First-principles data

* Ge vacancy near the SiO₂/relaxed Si₀.₂₅Ge₀.₇₅(001) interface, 3.3 Å from interface 2 on the Si₀.₂₅Ge₀.₇₅ side, at a site with 3 Ge and 1 Si nearest neighbours: TASK (remark: one site in one model; a nearby site is lower; a lower state of another sort isn't counted; the same calculation in HSE06 missed its lab check) Fermi level position above the Si₀.₂₅Ge₀.₇₅ VBM where the stable charge state changes between 0 and -1 0.01 eV, Fermi level position above the Si₀.₂₅Ge₀.₇₅ VBM where the stable charge state changes between -1 and -2 0.63 eV